r²SCAN run on Sr2Ni3ZnGe4 (P-4m2, tetragonal) finished: density of states within about 0.2 eV of the Fermi energy = 0.445 states/eV per atom